DFT results

cubic HfPdPb (space group No. 216) was studied in OFR2, where its harmonic mean of the directional hole effective masses equals 0.405 m_e. tetragonal KGaGeSe4 (space group No. 82) was studied in PBEsol+D3(BJ), where its harmonic mean of the directional hole effective masses equals 1.937 m_e. rhombohedral AgGeP (space group No. 160) was studied in r2SCAN, where its harmonic mean of the directional hole effective masses equals 0.274 m_e. Within vdW-DF-C09, rhombohedral NaLuPo2 (space group No. 166) is found to have a harmonic mean of the directional hole effective masses of 0.183 m_e, an arithmetic mean of the Voigt and Reuss shear moduli of 20.39 GPa, a polycrystalline Young's modulus (Hill) of 50.51 GPa, a single-crystal elastic constant C11 of 68.88 GPa and a single-crystal elastic constant C12 of 18.65 GPa. Within r2SCAN, orthorhombic MgCdZn2O4 (space group No. 25) (remark: doubtful) is found to have a harmonic mean of the directional hole effective masses of 0.747 m_e. cubic Cs2NaScH6 (space group No. 225) was studied in r²SCAN+D3(BJ), where its harmonic mean of the directional hole effective masses equals 1.182 m_e. CdGaPSe (space group R3m) was studied in WC, where its harmonic mean of the directional hole effective masses equals 0.133 m_e. Within r²SCAN+rVV10, trigonal GeSn3S7Se (space group No. 156) is found to have a harmonic mean of the directional hole effective masses of 0.507 m_e.